Task: estimate the r2SCAN+U result for NaNiMoF6 (space group P-31c).
Answer: formation energy -2.68 eV per atom

Q: What does r²SCAN give for Mn8Al9Si7 (space group P4mm, #99)?
A: The formation energy is -0.30 eV per atom.

When V3Sn (cubic, Pm-3n) is measured, the formation enthalpy is -66.9 kJ/mol (298 K).
Q: What does r²SCAN give for A15 V3Sn (no spin)?
A: The formation energy is -0.10 eV per atom.

Q: What does r²SCAN give for GeSi2O6 (space group I2_12_12_1, #24)?
A: The formation energy is -2.58 eV per atom.